Computed values

Within HSE06 on r2SCAN geometries, an O atom (bonded to 3 In; 3.00 Å from the defect) at interstitial H (charge +1; as a hydroxyl; nearest metals Zn at 2.4 Å, Zn at 2.5 Å, In at 2.6 Å, Ga at 2.9 Å and In at 3.0 Å) in InGaZnO4 (amorphous, quench rate = 3 K/ps) (remark: such values missed their lab check; a learned potential made the glass; includes a lasting rearrangement of the glass; the sign means little, as η is near 1) is found to have an electric quadrupole coupling constant C_Q of the O-17 nucleus of 3.53 MHz. Within r2SCAN, an O atom (bonded to 1 In, 1 Ga and 1 Zn; 3.32 Å from the defect) at an O vacancy (charge +2; the missing O was bonded to 2 Ga and 1 Zn; nearest metals Ga at 2.1 Å, Zn at 2.4 Å, Zn at 3.1 Å, Ga at 3.2 Å and Zn at 3.5 Å) in amorphous In-Ga-Zn oxide (In:Ga:Zn = 1:1:2) (remark: such values missed their lab check; a learned potential made the glass) is found to have an electric quadrupole coupling constant C_Q of the O-17 nucleus of 4.97 MHz and an asymmetry parameter η of the electric field gradient tensor of 0.39. An O atom (bonded to 3 Ga at 1.83 to 2.11 Å) in a-InGaZnO (In:Ga:Zn = 1:3:2) (pristine structure from quench run 3) was studied in r2SCAN with semicore states (remark: such values missed their lab check; a learned potential made the glass), where its electric quadrupole coupling constant C_Q of the O-17 nucleus equals 3.75 MHz. Within r2SCAN with semicore states, an O atom (bonded to 2 In and 2 Zn at 1.95 to 2.16 Å) in In-Zn-O in the amorphous phase (In:Zn at. ratio 5:1) (pristine structure from quench run 2) (remark: such values missed their lab check; a learned potential made the glass) is found to have an electric quadrupole coupling constant C_Q of the O-17 nucleus of -3.52 MHz. An O atom (bonded to 1 In and 3 Zn; 3.63 Å from the defect) at an O vacancy (charge +2; the missing O was bonded to 1 In, 1 Ga and 1 Zn; nearest metals In at 2.3 Å, Zn at 2.5 Å, Ga at 2.7 Å, In at 3.4 Å and In at 3.5 Å) in amorphous In-Ga-Zn oxide (In:Ga:Zn = 1:1:4) was studied in HSE06 on r2SCAN geometries (remark: such values missed their lab check; a learned potential made the glass), where its electric quadrupole coupling constant C_Q of the O-17 nucleus equals 3.04 MHz. Within r2SCAN, an O atom (bonded to 1 In and 2 Zn; 3.05 Å from the defect) at an O vacancy holding two H (charge 0; as two H on metals; the missing O was bonded to 1 In, 1 Ga and 2 Zn; nearest metals Zn at 1.9 Å, Ga at 1.9 Å, Zn at 2.2 Å, In at 2.8 Å and Ga at 3.4 Å) in a-InGaZnO (In:Ga:Zn = 3:1:2) (remark: such values missed their lab check; a learned potential made the glass) is found to have an electric quadrupole coupling constant C_Q of the O-17 nucleus of 4.30 MHz and an asymmetry parameter η of the electric field gradient tensor of 0.86. Within LAK on r2SCAN geometries, an O atom (bonded to 1 In and 2 Ga; 3.32 Å from the defect) at an O vacancy (charge +2; the missing O was bonded to 1 In and 2 Ga; nearest metals Ga at 2.0 Å, In at 2.4 Å, Ga at 2.5 Å, Ga at 3.4 Å and Ga at 3.7 Å) in In-Ga-O in the amorphous phase (In:Ga at. ratio 1:5) (remark: such values missed their lab check; a learned potential made the glass; the structure isn't a minimum in HSE06; includes a lasting rearrangement of the glass) is found to have an electric quadrupole coupling constant C_Q of the O-17 nucleus of 4.68 MHz. An O atom (bonded to 3 In; 3.11 Å from the defect) at interstitial H (charge +1; as a hydroxyl; nearest metals In at 2.7 Å, In at 2.8 Å, In at 3.1 Å, In at 3.2 Å and In at 3.2 Å) in a-In2O3 was studied in LAK on r2SCAN geometries (remark: such values missed their lab check; a learned potential made the glass; includes a lasting rearrangement of the glass), where its electric quadrupole coupling constant C_Q of the O-17 nucleus equals 3.97 MHz. Within LAK on r2SCAN geometries, an O atom (bonded to 1 In, 1 Ga and 1 Zn; 3.96 Å from the defect) at interstitial H (charge +1; as a hydroxyl; nearest metals In at 2.3 Å, In at 2.6 Å, Zn at 2.6 Å, In at 2.6 Å and In at 2.8 Å) in a-InGaZnO (In:Ga:Zn = 4:1:1) (remark: such values missed their lab check; a learned potential made the glass) is found to have an electric quadrupole coupling constant C_Q of the O-17 nucleus of 4.61 MHz. Within r2SCAN, an O atom (bonded to 2 In, 1 Ga and 1 Zn; 3.42 Å from the defect) at an O vacancy (charge +2; the missing O was bonded to 1 In and 2 Ga; nearest metals Ga at 2.2 Å, In at 2.3 Å, Ga at 2.4 Å, Ga at 3.4 Å and Zn at 3.5 Å) in amorphous In-Ga-Zn oxide (In:Ga:Zn = 2:3:1) (remark: such values missed their lab check; a learned potential made the glass) is found to have an electric quadrupole coupling constant C_Q of the O-17 nucleus of -2.98 MHz and an asymmetry parameter η of the electric field gradient tensor of 0.43. An O atom (bonded to 3 In and 1 Zn; 3.46 Å from the defect) at an O vacancy (charge 0; the missing O was bonded to 3 In; nearest metals In at 1.6 Å, In at 2.0 Å, In at 2.2 Å, Ga at 3.0 Å and Zn at 3.2 Å) in a-InGaZnO (In:Ga:Zn = 4:2:3) was studied in HSE06 on r2SCAN geometries (remark: such values missed their lab check; a learned potential made the glass), where its electric quadrupole coupling constant C_Q of the O-17 nucleus equals -4.27 MHz. Within r2SCAN, an O atom (bonded to 1 In, 1 Ga and 2 Zn; 2.86 Å from the defect) at an O vacancy (charge 0; the missing O was bonded to 2 In, 1 Ga and 1 Zn; nearest metals Ga at 1.8 Å, In at 2.1 Å, In at 2.1 Å, Zn at 2.5 Å and Ga at 3.5 Å) in a-InGaZnO (In:Ga:Zn = 5:1:3) (remark: such values missed their lab check; a learned potential made the glass) is found to have an electric quadrupole coupling constant C_Q of the O-17 nucleus of -3.27 MHz and an asymmetry parameter η of the electric field gradient tensor of 0.27. An O atom (bonded to 2 In and 1 Ga; 3.79 Å from the defect) at an O vacancy (charge +2; the missing O was bonded to 3 In and 1 Ga; nearest metals In at 2.2 Å, Ga at 2.3 Å, In at 2.5 Å, In at 2.6 Å and Ga at 3.8 Å) in In-Ga-O in the amorphous phase (In:Ga at. ratio 1:1) was studied in r2SCAN (remark: such values missed their lab check; a learned potential made the glass), where its electric quadrupole coupling constant C_Q of the O-17 nucleus equals 4.66 MHz and its asymmetry parameter η of the electric field gradient tensor equals 0.46. An O atom (bonded to 2 In and 1 Ga; 3.36 Å from the defect) at interstitial H (charge +1; as a hydroxyl; nearest metals Zn at 2.5 Å, Zn at 2.6 Å, In at 2.6 Å, In at 2.6 Å and In at 2.8 Å) in a-InGaZnO (In:Ga:Zn = 5:1:6) was studied in r2SCAN (remark: such values missed their lab check; a learned potential made the glass), where its electric quadrupole coupling constant C_Q of the O-17 nucleus equals 5.06 MHz and its asymmetry parameter η of the electric field gradient tensor equals 0.44. An O atom (bonded to 3 In and 1 Ga; 3.17 Å from the defect) at interstitial H (charge -1; as H on metal; nearest metals Zn at 1.7 Å, In at 2.0 Å, In at 2.6 Å, Zn at 3.0 Å and Ga at 3.1 Å) in a-InGaZnO (In:Ga:Zn = 1:2:1) was studied in HSE06 on r2SCAN geometries (remark: such values missed their lab check; a learned potential made the glass; usually not the lowest form at this charge), where its electric quadrupole coupling constant C_Q of the O-17 nucleus equals 2.06 MHz. An O atom (bonded to 3 In and 1 Zn; 3.64 Å from the defect) at interstitial H (charge +1; as a hydroxyl; nearest metals In at 2.5 Å, In at 2.7 Å, Zn at 2.7 Å, In at 2.9 Å and In at 3.1 Å) in a-InGaZnO (In:Ga:Zn = 10:1:1) was studied in r2SCAN (remark: such values missed their lab check; a learned potential made the glass), where its electric quadrupole coupling constant C_Q of the O-17 nucleus equals -3.12 MHz and its asymmetry parameter η of the electric field gradient tensor equals 0.64.